Simulation summary

- AgTeO4 [C2/c]: r²SCAN Te–O nearest-neighbor distance 1.87 Å, Ag–O nearest-neighbor distance 2.06 Å
- TaNiPtCu [I-4m2]: r²SCAN Ni–Cu nearest-neighbor distance 2.68 Å, Ta–Ni nearest-neighbor distance 2.68 Å, Ta–Pt nearest-neighbor distance 2.68 Å
- Mg5Tl2 [Ibam]: r²SCAN Mg–Tl nearest-neighbor distance 2.92 Å
- CuPt2RhO6 [Cmmm]: r²SCAN+U Rh–O nearest-neighbor distance 1.93 Å, Pt–O nearest-neighbor distance 2.00 Å, Cu–O nearest-neighbor distance 2.13 Å
- FeIr [Pm-3m]: r²SCAN Fe–Ir nearest-neighbor distance 2.59 Å
- YNiRh2Si2 [Imma]: r²SCAN Ni–Si nearest-neighbor distance 2.33 Å, Rh–Si nearest-neighbor distance 2.42 Å, Y–Rh nearest-neighbor distance 2.99 Å
- CaMg4 [Immm]: r²SCAN shortest Mg–Mg distance 3.01 Å, Ca–Mg nearest-neighbor distance 3.47 Å
- Au8Sn2Ge [C2/m]: r²SCAN Au–Ge nearest-neighbor distance 2.59 Å, shortest Au–Au distance 2.70 Å, Au–Sn nearest-neighbor distance 2.79 Å
- ErIBr2 [C2/m]: r²SCAN+rVV10 Er–Br nearest-neighbor distance 2.76 Å, Er–I nearest-neighbor distance 2.99 Å
- C14H8O2 [P2_1/c]: r²SCAN+rVV10 C–H nearest-neighbor distance 1.08 Å, shortest C–C distance 1.34 Å, C–O nearest-neighbor distance 1.37 Å
- Hf3InP [Cmcm]: r²SCAN Hf–P nearest-neighbor distance 2.48 Å, Hf–In nearest-neighbor distance 2.98 Å
- AcScMoO6 [P312]: r²SCAN Mo–O nearest-neighbor distance 1.92 Å, Sc–O nearest-neighbor distance 2.08 Å, Ac–O nearest-neighbor distance 2.54 Å
- HfRhIrAl [I-4m2]: r²SCAN Hf–Ir nearest-neighbor distance 2.73 Å, Hf–Rh nearest-neighbor distance 2.73 Å, Rh–Al nearest-neighbor distance 2.73 Å
- Co(PF6)2 [P-1]: r²SCAN+U+rVV10 P–F nearest-neighbor distance 1.55 Å, Co–F nearest-neighbor distance 2.05 Å
- holmium aluminum borate [R32]: r²SCAN B–O nearest-neighbor distance 1.37 Å, Al–O nearest-neighbor distance 1.86 Å, Ho–O nearest-neighbor distance 2.31 Å
- Au5In3 [Cmcm]: r²SCAN Au–In nearest-neighbor distance 2.79 Å
- Ti2VGa3 [Immm]: r²SCAN shortest Ga–Ga distance 2.62 Å, Ti–Ga nearest-neighbor distance 2.65 Å, V–Ga nearest-neighbor distance 2.65 Å
- FeAsO [P2_1/c]: r²SCAN As–O nearest-neighbor distance 1.90 Å, Fe–O nearest-neighbor distance 2.03 Å
- CaLa4Y2 [R-3m]: r²SCAN La–Y nearest-neighbor distance 3.65 Å, shortest Ca–Ca distance 3.76 Å
- ordered SrCuAs0.5P0.5 [P-6m2]: r²SCAN Cu–As nearest-neighbor distance 2.41 Å, Cu–P nearest-neighbor distance 2.41 Å, Sr–Cu nearest-neighbor distance 3.20 Å
- KMg4Sb3 [P4/mmm]: r²SCAN+rVV10 Mg–Sb nearest-neighbor distance 2.81 Å, K–Sb nearest-neighbor distance 3.92 Å
- Sc5Zr3 [Pmn2_1]: r²SCAN Sc–Zr nearest-neighbor distance 3.16 Å, shortest Zr–Zr distance 3.16 Å, shortest Sc–Sc distance 3.17 Å
- Zr4RhZn [I422]: r²SCAN Rh–Zn nearest-neighbor distance 2.65 Å, Zr–Rh nearest-neighbor distance 2.84 Å
- Ir4InBi12 [Im-3]: r²SCAN+rVV10 Ir–Bi nearest-neighbor distance 2.72 Å, In–Bi nearest-neighbor distance 3.60 Å
- Ti2Cr4C3As3 [C2/c]: r²SCAN Cr–C nearest-neighbor distance 2.08 Å, Ti–C nearest-neighbor distance 2.15 Å, Cr–As nearest-neighbor distance 2.54 Å
- LiCdTeI [R3m]: r²SCAN+rVV10 Li–Te nearest-neighbor distance 2.74 Å, Cd–Te nearest-neighbor distance 2.78 Å, Li–I nearest-neighbor distance 2.79 Å
- K3MnCl5 [I4/mcm]: r²SCAN+U+rVV10 Mn–Cl nearest-neighbor distance 2.34 Å, K–Cl nearest-neighbor distance 3.04 Å
- TiMo5 [Cmmm]: r²SCAN shortest Mo–Mo distance 2.71 Å, Ti–Mo nearest-neighbor distance 2.73 Å
- C18H12F4MnN2O6 [P-1]: r²SCAN+rVV10 H–O nearest-neighbor distance 0.98 Å, H–C nearest-neighbor distance 1.08 Å, C–O nearest-neighbor distance 1.25 Å, C–F nearest-neighbor distance 1.34 Å, N–C nearest-neighbor distance 1.34 Å, shortest C–C distance 1.38 Å
- WRh2Pt6 [P4_2/mnm]: r²SCAN Rh–Pt nearest-neighbor distance 2.66 Å, W–Rh nearest-neighbor distance 2.69 Å, W–Pt nearest-neighbor distance 2.71 Å
- Ag2ZnIn2 [C2/c]: r²SCAN Ag–Zn nearest-neighbor distance 2.69 Å, Zn–In nearest-neighbor distance 2.88 Å
- ordered BiOI0.25Cl0.75 [P4mm]: r²SCAN+rVV10 Bi–O nearest-neighbor distance 2.32 Å, Bi–Cl nearest-neighbor distance 3.07 Å, Bi–I nearest-neighbor distance 3.34 Å